PBE+D3(BJ) run on monoclinic Bi1 S3 Sb1 in Cm, #8, 2D sheet, 1L nanosheet finished: theoretical electronic band gap = 1.25 eV
PBE+D3(BJ) run on InTe in R3m, sheet, 3 layers finished: cleavage energy Ecl = 0.32 J m⁻²
DFT-PBEsol run on skutterudite iron triantimonide, Ni(Fe), site fraction 1/8 (remark: doubtful) finished: near-Fermi-level density of states (DOS, window half-width ≈ 0.4 eV) = 0.640 states/eV per atom, spin polarization near the Fermi level = -52.76 %, net spin magnetization integrated over the cell = 5.331 Bohr magnetons
PET-OMat-S (machine-learned potential) run on hexagonal Na1 P1 Sn1(11-20) surface in P6_3mc, #186, 7.9 Å thick film finished: surface energy = 0.49 J m⁻²
DFT-r2SCAN run on monoclinic Ir5 Ru1(010) surface in C2/m, #12, 8.1 Å thick film finished: theoretical electronic band gap = 0.00 eV
DFT-PBEsol run on monoclinic Cd2 Te3 Zn1 in C2, #5 finished: bulk elastic modulus = 44 GPa
PBE+D3 run on Cd3TeSSe in Cm finished: theoretical electronic band gap = 0.52 eV
DFT-PBEsol run on monoclinic Hf2 Si4 Ti1 V1 in Pm, #6, Mo(V), site fraction 1/4 finished: unit-cell edge length a = 5.053 Å, lattice constant b = 3.690 Å, unit cell dimension c = 6.579 Å, mean dopant–neighbour distance over the 7 closest atoms = 2.647 Å, atomic volume change ΔΩ/Ω0 = 0.244 %
DFT-PBEsol run on fluorite-type CoSi2 in Fm-3m, (111) surface, 18.4 Å film finished: surface energy = 1.75 J m⁻²
PET-OMAD-S (machine-learned potential) run on In in Fm-3m, (110) surface, 10.1 Å film finished: surface energy = 0.47 J m⁻²; vs experiment: In (I4/mmm): mean surface energy 0.63 J/m² (generally measured just below melting point)
PET-OMat-S (machine-learned potential) run on WMoSe4, neutral Mo vacancy in a sheet, 36-atom cell, from the pure elements finished: E_f = 4.59 eV
PET-OMAD-S (machine-learned potential) run on Ti3CN2 in Immm finished: GH = 185.1 GPa, Young's modulus (Voigt–Reuss–Hill average) = 453.3 GPa, Poisson's ratio (Hill) = 0.224, longitudinal wave velocity of the polycrystalline aggregate = 9.848 km/s, polycrystalline transverse sound velocity = 5.871 km/s, Debye characteristic temperature from elastic data = 914.8 K